Calculated properties

We ran HSE06 ΔSCF on r²SCAN+rVV10 geometries on an N atom (in C8H24N4Ta; bonded to 2 C and Ta; accepting an H bond from O; one of 4 alike) of the adsorbed product of the step O-H* + Ta(NMe2)5 → O-Ta(NMe2)4* + HNMe2 on hydroxylated alpha-phase Al2O3 (0001) with 15.3 × 10¹⁴ bridging OH groups per cm² (adsorption density 0.73 nm⁻²) (remark: not checked against measurements; the product may have lower forms) and found that its ΔBE(N 1s) referenced to N with 2 C neighbors and one Ta neighbor in gaseous Ta(NMe2)5, 5-atom average is -1.15 eV. We ran HSE06 ΔSCF on r²SCAN+rVV10 geometries on an N atom (bonded to H, C and Si, and to Si of the surface; donating an H bond to N; N-C 1.56 Å, N-Si 1.93 Å, N-surface Si 1.86 Å) of intact adsorbed SiH2(NHtBu)2 on β-Si3N4 (0001) surface without adsorbates (adsorption density 0.67 nm⁻²) (remark: not checked against measurements; the surface is metastable, as it has a lower form; partly dissociated, with a bond stretched by over 18%; at best metastable, as a reacted form is lower) and found that its core-level N 1s binding-energy shift (relative to N bonded to H, C and Si in gaseous SiH2(NHtBu)2) is 1.25 eV.